Calculated properties

Calculations on SrCa3Mg8 (P3m1) with PET-MAD-S 1.6 (machine-learned potential) yield a bulk modulus of 28 GPa.

With MACE-MPA-0 (machine-learned potential), we obtain for rhombohedral ordered Na₀.₅Li₀.₅Ta₀.₅Nb₀.₅O₃ (R3) a single-crystal elastic constant C44 of 47.61 GPa, a maximum zone-centre phonon frequency ω_max of the modelled cell of 896.1 1/cm, an alloy formation enthalpy from the R3 parent compounds NaLiTa₂O₆ and NaLiNb₂O₆ of -0.747 meV atom⁻¹, an isotropic Poisson ratio (VRH) of 0.259, a longitudinal sound speed in the polycrystalline material of 5.561 km/s and an isotropic aggregate VS of 3.173 km/s.